DFT results

monoclinic (P21/c) ZrO2 with Er on 6.25% of the cation sites and compensating vacancies on 1.56% of the O sites, stress-free, one quasi-random Zr30Er2O63 cell / r²SCAN+rVV10 / Z*(Er), mean 3.89 e / Z*(Zr), mean 5.26 e / Z*(O), mean -2.63 e
polar orthorhombic (Pca21) Hf0.5Zr0.5O2 with Er on 6.25% of the cation sites and compensating vacancies on 1.56% of the O sites, (111) thin film under -2% biaxial strain, one quasirandom Hf15Zr15Er2O63 supercell / r²SCAN+rVV10 / Z*(Er), mean 3.93 e / Z*(Hf), mean 5.21 e / Z*(Zr), mean 5.30 e / Z*(O), mean -2.63 e
erbium-doped HfO2, monoclinic P21/c polymorph, 6.25% cation-site substitution, 1.56% of O sites vacant as compensation, in-plane lattice fixed to the polar phase's (001) plane at -2% biaxial strain, most stable orientation of this phase, one Hf30Er2O63 special quasirandom structure / r²SCAN+rVV10 / Z*(Er), mean 3.86 e / Z*(Hf), mean 5.11 e / Z*(O), mean -2.56 e
polar orthorhombic (Pca21) ZrO2 with Er on 6.25% of the cation sites and compensating vacancies on 1.56% of the O sites, (001) thin film under +2% biaxial strain, one quasirandom Zr30Er2O63 supercell / r²SCAN+rVV10 / Z*(Er), mean 3.92 e / Z*(Zr), mean 5.34 e / Z*(O), mean -2.67 e